DFT results

- amorphous Ta2O5 bearing 4.7 OH groups per square nanometer, surface O atom (bonded to Ta, and to Zr of the adsorbate; 0.4 Å below the adsorbate-free surface's top heavy atom) beside the adsorbed product of the step O-H* + ZrCp(NMe2)3 → O-Zr(C5H5)(NMe2)2* + HNMe2, surface concentration Γ = 0.79 nm⁻²: PBEsol ΔSCF on r²SCAN+rVV10 geometries (remark: its lab check passed, but had no case like this; one small patch, and a learned potential made the glass; the surface is metastable, as it has a lower form; the product may have lower forms) binding energy Eb of the oxygen 1s level with respect to the vacuum level of the surface without adsorbates (calibrated to one measured line) 535.57 eV, O 1s BE shift from the substrate signal 0.23 eV
- hydroxylated monoclinic HfO2(-111), with 2.3 terminal OH and 2.3 bridging OH per nm², Zr atom (in C9H17N2Zr; bonded to 2 N and 5 C, and to 2 O of the surface) of the adsorbed product of the step O-H* + ZrCp(NMe2)3 → O-Zr(C5H5)(NMe2)2* + HNMe2, coverage 0.76 per nm²: r²SCAN ΔSCF on r²SCAN+rVV10 geometries (remark: its lab check passed, but had no case like this; its calibration, in a metal, may not carry over; the product may have lower forms; less sure for a transition metal in a compound) binding energy Eb of the zirconium 3d5/2 level with respect to the vacuum level of the surface without adsorbates (calibrated to one measured line) 186.10 eV
- reaction SiH3CH3* → CH3* + SiH3* on Si-terminated PtSi(011) (axes b < a < c) precovered with 5.1 F per nm², simulation cell of 1.58 nm² in the surface plane: r²SCAN+rVV10//rev-vdW-DF2 (remark: the same calculation in rev-vdW-DF2 missed its lab check on clean surfaces' barriers) ETS relative to the gas-phase reactant 1.79 eV
- niobium silicide (NbSi2) [P6222], free-standing 1.13 nm thick (10-11) film, 29 atomic layers, symmetric Si termination, as-cut d12 = 0.67 Å to the subsurface Si layer: r²SCAN (remark: this method missed its lab check on elements' work functions; partly reconstructed from the ideal cut) work function Φ 5.01 eV
- clean TiN(100) surface, Cl atom (bonded to Ti of the surface) of the adsorbed product of the step BCl3 → BCl2* + Cl*, surface concentration Γ = 0.86 nm⁻²: PBEsol ΔSCF on r²SCAN+rVV10 geometries (remark: its lab check passed, but had no case like this; the product may have lower forms) binding energy of the Cl 2p3/2 photoemission line (zero at the Fermi level, calibrated using one measured line) 197.99 eV
- amorphous 2:3:1 indium-gallium-zinc oxide, Ga atom (with a share of the trapped electrons; neighbours O at 1.87, 1.91 and 1.94 Å; nearest metal Ga at 2.39 Å; 4.64 Å from the defect) at interstitial H (charge -1; as a hydroxyl; nearest metals Ga at 2.3 Å, Zn at 2.5 Å, In at 2.6 Å, Ga at 3.1 Å and In at 3.1 Å): HSE06 on r²SCAN geometries (remark: such values missed their lab check; a learned potential made the glass; metals trap two of the electrons, and in HSE06 such forms are almost never as stable as charge +1; includes a lasting rearrangement of the glass) ⁷¹Ga C_Q -28.2 MHz, EFG tensor asymmetry 0.46
- a Ga dangling bond (backed by three N) near the interface of SiO2 on the polar faces of Al0.25Ga0.75N, 0.6 Å into the Al0.25Ga0.75N from interface 1, the metal face, (0001), of Al0.25Ga0.75N against SiO2, total charge 0, reaction: among the atoms of Ga-H + H′2, a step that breaks Ga-H and H-H and forms Ga-O and H-H: r²SCAN (remark: one path at one site in one model; the H2 is bound to the site; the products have a lower arrangement; not checked against measurements) reaction energy, ΔE 0.53 eV
- aluminum arsenide (AlAs) [F-43m], Zn on Al's site at the As core of the 90° Shockley partial, Burgers vector 1/6⟨112⟩, line along ⟨110⟩, glide plane (111), core structure: glide set, with the double-period reconstruction, one defect per 16.1 Å of line: HSE06 on r²SCAN geometries (remark: the same calculation in r2SCAN missed its lab check in Si; includes the potential of a charged line, which depends on the cell) segregation energy to the dislocation with EF at VBM + 0.77 eV, sign chosen so that positive means attraction 0.69 eV, segregation energy to the dislocation with EF at VBM + 1.45 eV, sign chosen so that positive means attraction 0.69 eV
- gallium arsenide (GaAs) [F-43m], As vacancy at the As core of the perfect 60° dislocation, Burgers vector 1/2⟨110⟩, line along ⟨110⟩, glide plane (111), core structure: glide set, with a 5/7 ring and a single period, one defect per 16.0 Å of line: HSE06 on r²SCAN geometries (remark: the same calculation in r2SCAN missed its lab check in Si; includes the potential of a charged line, which depends on the cell) segregation energy to the dislocation with EF at VBM + 0.17 eV, sign chosen so that positive means attraction 2.37 eV, segregation energy to the dislocation with EF at VBM + 1.08 eV, sign chosen so that positive means attraction 2.79 eV
- monoclinic ZrO2, Zr-site Pt (Pt_Zr), charge +1, spin 1/2, about C1 symmetry, nucleus: O with 3 Zr at 2.03 to 2.18 Å, 3.01 Å from the atom with the most spin: DD-PBE0 on HSE06 geometries isotropic hyperfine interaction with the oxygen-17 nucleus -2.17 MHz, anisotropic ¹⁷O hyperfine coupling constant b (A∥ = a + 2b) -2.83 MHz, CQ(¹⁷O) -0.89 MHz, site spin magnetisation (Voronoi-cell integration) 0.015 electrons
- decomposition of surface-bound RuCl2(CO)3 to surface-bound RuCl(CO)3 and Cl on Ru(0001) with 7.9 coadsorbed NH per nm², simulation cell of 1.02 nm² in the surface plane: rev-vdW-DF2 (remark: the barrier may be too high, as the path starts above the reactants' lowest state; the layer rearranges into a higher form than its reference, and a lower one may exist) r(Ru···Cl) of the scissile bond in the transition structure 3.23 Å, magnitude of the TS imaginary frequency with the slab atoms held fixed 58 cm-1, total net Bader charge of the adsorbed species in the TS geometry -1.23 e, E_ZPE(TS) − E_ZPE(IS) -0.01 eV
- cobalt silicide (CoSi) [P213], I trapped at a vacancy of Co, I with 6 Co and 7 Si neighbors, one Si leaving its site to form the antisite Si_Co: r²SCAN minimum I-Co distance 2.36 Å, minimum I-Si distance 2.73 Å, distance from I to the nearest ideal Si lattice site (vacant) 0.14 Å
- rhodium silicide (RhSi) [P213], cleavage on the (100) plane, B20-type structure, d = 1.43 Å across the cleaved interlayer, both faces terminating in Rh and Si: r²SCAN (remark: not checked against measurements) ideal work of separation to form two surfaces relaxed with (1×1) periodicity 3.03 J/m^2, unrelaxed cleavage energy (total for both faces) 3.34 J/m^2, theoretical cohesive strength for rigid-block separation 25.1 GPa, displacement jump at peak traction 0.45 Å, rigid decohesion energy per bond crossing the cleavage plane 0.33 eV
- rutile GeO2 [P42/mnm], Ge-site Zn (Zn_Ge), charge -1, spin 1/2, about D2h symmetry: DD-PBE0 on HSE06 geometries N↑ − N↓ summed over all Ge atoms -0.02 electrons, N↑ − N↓ summed over all O atoms 0.82 electrons, N↑ − N↓ summed over all Zn atoms 0.19 electrons
- 4H-SiC [P63mc], Mg on Si's site next to interstitial C, on the quasi-cubic site of Si, net spin 1 μB at charge +1 and 0 μB at charge 0, in a metastable form at charge +1: HISS (remark: such values missed their lab check) relaxation energy in charge state +1, from the equilibrium geometry of charge state 0 0.42 eV, Huang–Rhys factor for lattice relaxation after the charge-state change 0 → +1, evaluated in charge state +1 6.2, effective phonon energy at charge +1, +1/0 configuration coordinate 61 meV, relaxation energy in charge state 0, from the equilibrium geometry of charge state +1 0.48 eV, Huang–Rhys factor for lattice relaxation after the charge-state change +1 → 0, evaluated in charge state 0 6.7, effective phonon energy at charge 0, +1/0 configuration coordinate 66 meV
- amorphous In-Zn-O with In:Zn = 2:1, O atom (bonded to 3 In and 1 Zn; 3.57 Å from the defect) at interstitial H (charge -1; as a hydroxyl; nearest metals Zn at 2.5 Å, In at 2.6 Å, In at 2.6 Å, Zn at 2.7 Å and In at 2.9 Å): LAK on r²SCAN geometries (remark: such values missed their lab check; a learned potential made the glass; it may ionize in a larger cell; metals trap two of the electrons, and in HSE06 such forms are almost never as stable as charge +1; includes a lasting rearrangement of the glass) electric quadrupole coupling constant C_Q of the O-17 nucleus 1.06 MHz
- 180° polarization domain wall on the (010) plane of orthorhombic Hf0.929Y0.036Nb0.036O2 (space group No. 29, Pca2_1), tetragonal distortion pattern reversed across the wall, polar layers aligned, Pbca-like at the wall, single random configuration of 168 sites: HSE06 on r²SCAN+rVV10 geometries (remark: not checked against measurements) domain wall energy density -29 mJ/m²
- the aqueous equilibrium [Cu(NO3)(H2O)5]⁺ ⇌ [Cu(NO3)(OH)(H2O)3] + H2O + H⁺, ligand, in any protonation state: nitrate: r²SCAN-D4/SMD//B3LYP-D4 with 12 explicit outer waters (remark: the same calculation in ωB97M-V/SMD missed its lab check; the method's mean absolute error on like measurements is 2.6 log units) dissociation constant (pKa, 25 °C) 1.7
- interstitial H in amorphous In-Ga oxide (In:Ga = 1:5), mean over sites: HSE06 + transition-state theory with r²SCAN prefactors (remark: a learned potential made the glass; not checked against measurements; a larger cell would probably lower r2SCAN's barrier at some sites) log10 k_hop(100 °C) in s⁻¹, minimum-Ea transfer of H from a metal cation to a lattice oxygen giving OH, charge state -1 -1.9
- the second transition state in the aqueous cleavage of the Si-C bond of Si(OSiH3)(OH)2-CH3 (a cluster model of a low-k organosilicate) by NH2O⁻, 3 further explicit waters, etchant at 1 mol/L, associative path; at this point: Si-C breaks and H transfer: ωB97M-V/SMD//B3LYP-D4 Wiberg index of the scissile Si–C bond to the leaving group 0.21, IAO partial charge of the central Si 1.86 e, leaving-carbon IAO charge -1.02 e
- gaseous Co(tBu-dad)2, name: bis(1,4-di-tert-butyl-1,4-diazabutadiene)cobalt: ωB97X-D3(BJ) Hirshfeld charge on Co 0.28 e, Hirshfeld charge on each 1,4-di-tert-butyl-1,4-diazabutadiene ligand -0.14 e, net Hirshfeld spin population at the Co site 2.48, Hirshfeld spin population on each 1,4-di-tert-butyl-1,4-diazabutadiene ligand -0.74
- H-terminated AlN(0001)-(2×2) with N adatoms, reaction Mg(C5H5)2(g) + H* → MgC5H5* + C5H6(g) (exchange with a surface group; the molecule's C atom bonds to the surface group's H atom, and the rest of the molecule stays on the surface) at a surface N adatom, 1.00 nm² slab cell: HSE06-D3(BJ)//r²SCAN+rVV10 (remark: not checked against measurements; a higher saddle may lie on the way; the saddle covers only a later part of the step; the saddle covers only part of the step) reverse activation barrier measured from the adsorbed final state 0.60 eV
- hafnium zirconium oxide (HfZrO4) [Pc], oxygen divacancy (V_O–V_O), on the O site with 2 Hf + 2 Zr neighbours at a mean 2.19 Å and the O site with 2 Hf + 2 Zr neighbours at a mean 2.19 Å, net spin 0 μB at charge 0 and 1 μB at charge -1, metastable configuration at charge 0: r²SCAN (remark: one charge is never the lowest (negative U); from an extrapolated curve; such values missed their lab check) relaxation energy in charge state -1, from the equilibrium geometry of charge state 0 0.60 eV, Huang–Rhys factor for lattice relaxation after the charge-state change 0 → -1, evaluated in charge state -1 15
- amorphous 2:1:2 indium-gallium-zinc oxide, O atom (bonded to 1 In and 2 Zn; to 1 In, 1 Ga and 2 Zn without the defect; 3.25 Å from the defect) at an O vacancy (charge 0; the missing O was bonded to 1 Ga and 3 Zn; nearest metals Zn at 1.2 Å, Ga at 1.9 Å, Zn at 2.3 Å, Zn at 2.6 Å and Zn at 3.6 Å): r²SCAN (remark: not checked against measurements; a learned potential made the glass; with the core hole its sign may differ) initial-state ΔBE(O 1s) vs. the O mean in the defect-free film -0.07 eV, initial-state contribution to the O 1s binding energy shift, referenced to the same atom with no defect present -0.39 eV
- Si-H bond oxidation by Cl2 in aqueous solution (Si cluster model Si(SiH3)3-H), 3 further explicit waters, etchant at 1 mol/L: ωB97M-V/SMD//B3LYP-D4 (remark: this method missed its lab check) Eel(reactant complex) − Eel(separated reactants) -26.4 kJ mol⁻¹, electronic energy of the product complex relative to the isolated reactants -366.6 kJ mol⁻¹
- CH2N* → HCN* + H* on NiSi(010): non-spin-polarized r²SCAN+rVV10//rev-vdW-DF2 in VASP (remark: the same calculation in rev-vdW-DF2 missed its lab check; these minima needn't be the lowest) forward Eb with the local minimum just ahead of the TS on the path as initial state 0.138 eV, reverse Ea from the product-side minimum next to the TS 0.260 eV
- an S vacancy near the interface of amorphous Al2O3 on monolayer MoS2, 1.5 Å into the monolayer MoS2 from interface 1, at a site bonded to 3 Mo: HSE06+D3(BJ) (remark: one site in one model; a broken-symmetry spin state; this method missed its lab check) optical charge transition level from -1 to -2 with respect to the VBM of single-layer MoS2, positive upward 2.31 eV, E(q = -2, geometry of q = -1) − E(q = -2, relaxed geometry) 0.26 eV, optical charge transition level from -2 to -1 with respect to the VBM of single-layer MoS2, positive upward 1.92 eV, E(q = -1, geometry of q = -2) − E(q = -1, relaxed geometry) 0.13 eV, configuration-coordinate difference ΔQ between the -1 and -2 charge states 1.3 amu^½ Å
- Ni(CH3N(CH3)CH2C(CH3)O)(dmap) adsorbed on Al-terminated Ni2Al3(10-11), dmap: 1-dimethylamino-2-propoxide: rev-vdW-DF2 (remark: a bond is so stretched that an adsorbate may be little more than its pieces) net Bader charge of the adsorbate -3.95 e, adsorption-induced work function shift Δφ for a surface area of 1.93 nm² per adsorbate -0.95 eV, highest-frequency harmonic mode of the adsorbate 3071 cm-1
- amorphous As2Se3, one NH3 molecule, at one cell's bottleneck, centred 2.03 Å from the nearest atom of the undisturbed glass, closest contact H to Se 2.57 Å: r²SCAN on r²SCAN+rVV10 geometries (remark: not checked against measurements; a learned potential made the glass; a lower path may be missing) energy barrier for permeation from the gas phase to the highest saddle point on the most favourable path through the glass 0.68 eV, diffusion barrier (highest point on the lowest-barrier path through the glass, relative to the lowest-energy site) 1.17 eV
- Ta [Im-3m], dissolved La: RPBE on r²SCAN geometries (remark: the same calculation in r2SCAN missed its lab check on differences between solutes) equilibrium activation energy for diffusion by the vacancy mechanism, relative to its most stable site 3.00 eV
- 7-cation-layer free-standing (0001) slab of hexagonal wurtzite ZnO (P63mc), 2×2 cell, with 2 × (OH⁻ added on the positive face and H⁺ added on the negative face), doped with 1 Ga for Zn and 1 N for O per 36 Å² cell, dopants in the outermost cation layer at the polarization's positive face: r²SCAN+rVV10 (remark: not checked against measurements) solution energy (taking up β-Ga2O3 and NH3 and giving off wurtzite ZnO and H2O) 1.199 eV per Ga
- a-InGaZnO4 at a low density of 5.24 g/cm³, Zn atom (bonded to 5 O; 3.42 Å from the defect) at interstitial H (charge +1; as a hydroxyl; nearest metals Ga at 2.4 Å, In at 2.6 Å, Zn at 2.7 Å, Ga at 2.9 Å and Zn at 3.4 Å): HSE06 on r²SCAN geometries (remark: such values missed their lab check; a learned potential made the glass) nuclear quadrupole coupling constant C_Q of ⁶⁷Zn 17.3 MHz